Calculated properties

crystal  space group  case  theory  remark  ⁹¹Zr nuclear quadrupole coupling constant (NQCC) [MHz]
monoclinic ZrO₂  P2₁/c, No. 14  missing O atom (V_O), charge +1, spin 1/2, on the O site with 3 Zr at a mean 2.09 Å, about C1 symmetry, nucleus: Zr with 6 O at 2.04 to 2.26 Å, 3.47 Å from the atom with the most spin  r2SCAN on HSE06 geometries  not checked against measurements  -44.0